Calculated properties

Crystal & Symmetry & System & Theory & Remark & Result \\
\hline
Sr5BaO6 & C2/m & - & DFT (PBEsol) & without LO-TO splitting & highest-frequency Γ mode without LO–TO splitting 421 1/cm \\
Hf2 N6 Nb1 Zr3 & P3m1 & - & PBEsol+DMFT & - & maximum dynamically screened moment of a d shell in the paramagnetic state 0.128 Bohr magnetons; maximum instantaneous local moment of a d shell 1.609 Bohr magnetons; quasiparticle mass enhancement 1.040 \\
chalcopyrite cadmium germanium diphosphide & I-42d & -1% isotropic strain within the (001) plane & DFT (PBEsol) & - & frequency of the lowest Γ-point optical mode (negative values denote imaginary frequencies) 59.40 1/cm \\
Be5 S1 Te4 & R3m & - & MS1 & - & directionally averaged hole effective mass (harmonic mean) 0.332 m₀ \\
Ga4 In1 Rh1 Y1 & P4/mmm & - & DFT (LDA) & doubtful: it includes the strain energy of another functional's geometry & E$_{form}$ -0.6 eV per atom \\
Ge1 Zn2 & Fm-3m & in the unit cell of Zn$_{2}$Si & WC & - & DOS near E$_{F}$ (about ±0.2 eV) 0.173 states/eV per atom; Fermi velocity averaged over the Fermi surface 10.72 10⁵ m/s \\
MgZn6O7 & R3m & - & r²SCAN+D3(BJ) & doubtful: it includes the strain energy of another functional's geometry & E$_{form}$ -1.8 eV per atom \\
Sn2SSe3 & P-3m1 & - & rVV10 & - & E$_{form}$ -0.3 eV per atom \\
Mg2Al2S3Te2 & P-3m1 & - & HSE06+D3 & - & computed lowest direct band-gap energy E$_{dir}$ 3.720 eV \\
Bi1 Ti1 Zr1 & I4/mmm & - & r²SCAN+SOC & - & DOS near E$_{F}$ (about ±0.4 eV) 1.028 states/eV per atom \\
Ba1 Cu2 La1 Sb2 & P-3m1 & - & DFT (r2SCAN) & - & volume 27 A^3/atom \\
BeCd3O4 & I-42m & on the lattice of BeZn3O4 & hybrid DFT (HSE06) & - & computed lowest direct band-gap energy E$_{dir}$ 1.892 eV \\